Calculated properties

Crystal  Space group  Theory  Result
Ta6Mo5Pt  Immm  r2SCAN  magnetic moment per atom 0.0 μ_B/atom
Pb5Bi2S8  P-3m1  HSE06  calculated VBM–CBM gap 0.9 eV